{"formula": "Ge5HfN8", "sg": "Pm", "xc": "PBE", "volume [Å³ per atom]": 13.4}
{"formula": "Rb2PbCdCl6", "sg": "P4/mmm", "xc": "PBEsol", "lowest optical phonon at the zone centre (negative if imaginary) [cm⁻¹]": -51.82}